DFT results

CoAlRuCu (I4/mmm); PET-OMat-S (machine-learned potential) (remark: doubtful: the cell and its end members may not have kept one structure); enthalpy of mixing ΔH$_{mix}$ from the P4/mmm end members CoRu$_{2}$Cu and CoAl$_{2}$Cu: -97.28 meV atom⁻¹